Computed values

* hexagonal GaBNAs (P-6m2, hexagonal), -1% biaxial strain in the (0001) plane: r2SCAN+D3(BJ) strain energy per atom 5.936 meV atom⁻¹, mean in-plane normal stress in the tension-positive convention -5.819 GPa
* tetragonal ordered In0.2Ga0.4Al0.4As (I-4m2, tetragonal): M08-SO computed energy gap 2.98 eV
* Li2ZnCl2Br2 (Cmmm): r²SCAN average volume per atom 21.0 Å^3/atom
* RbLi2F3 (Immm): DD-r2SCANH+SOC computed E_g (direct) 13.32 eV
* cubic FeRhCoSi (F-43m, cubic), +2% uniaxial strain along [001]: GGA-PBEsol net magnetic moment μ 1.16 μ_B/atom
* orthorhombic Al2B3As3Sb2 (Imm2, orthorhombic), at 8 GPa: MS1 (remark: doubtful: the result may owe much to the strain of another method's geometry) DOS within ~0.2 eV of E_F 0.163 states/eV per atom
* tetragonal B2AsP (P-4m2, tetragonal), 2 + 2 superlattice: r²SCAN (remark: doubtful) ε(0) 9.1
* Ti2SiMoC4 (P3m1): mBEEF average volume per atom 12.2 Å^3/atom
* NiAs-type BaO (P63/mmc): B3PW91 computed energy gap 4.19 eV; vs experiment: BaO (Fm-3m): band gap 4.2 eV (single crystal)
* Li4Sr3SnGeN6 (Cm): GGA-PBEsol (remark: without LO-TO splitting) highest phonon wavenumber at q = 0 (without LO–TO splitting) 727 cm^-1
* delta′-NbN, +0.5% biaxial strain in the (11-20) plane: PBEsol+DMFT largest persistent d-electron local moment in the paramagnet 0.000 μ_B, largest instantaneous d-shell magnetic moment 1.566 μ_B, mass enhancement m*/m 1.073
* trigonal AgTlGeF6 (P312, trigonal): HSE06 computed E_g (direct) 5.129 eV
* monoclinic ordered Cd0.75Hg0.25S0.75Se0.25 (Pm, monoclinic): HSE12s average volume per atom 26.4 Å^3/atom
* cubic Ba2TiPtO6 (Fm-3m, cubic): HSE06 computed E_g (direct) 2.464 eV
* NaLi2O9 (Imm2): HSE06 DOS within ~0.4 eV of E_F 0.202 states/eV per atom
* tetragonal SnGeSi4 (I-4m2, tetragonal): HSE06 computed E_g (direct) 0.862 eV